At the DFT-PBEsol level, Ba<sub>2</sub>Fe<sub>3</sub>CuGa<sub>10</sub> (Cm) shows a volume of 18.2 Å³ per atom.
According to DFT-PBEsol, V<sub>2</sub>CoRu (P4/mmm) has a volume of 12.5 Å³ per atom.
At the PET-OMat-S (machine-learned potential) level, Hf<sub>3</sub>Mn<sub>2</sub>Ag (P4/mmm) shows a volume of 17.2 Å³ per atom.
At the DFT-r2SCAN level, YScCu<sub>2</sub>O<sub>2</sub>Te<sub>2</sub> (P4mm) shows a volume of 17.8 Å³ per atom.